First-principles data

Cr3SnO8 (space group P2, monoclinic) was studied in r2SCAN, where its mean distance from the Cr site to its 6 nearest neighbours equals 1.924 Å.